First-principles data

| Crystal | System | Method | Remark | Defect level (-1/-2) above E<sub>V</sub> of 4H-SiC [eV] |
|---|---|---|---|---|
| an O vacancy with added 2 H near the interface of SiO2 on 4H-SiC(11-20) | 0.6 Å into the amorphous SiO2 from interface 1 | hybrid DFT (HSE06) | one site in one model; one charge is only metastable; this method missed its lab check | 3.38 |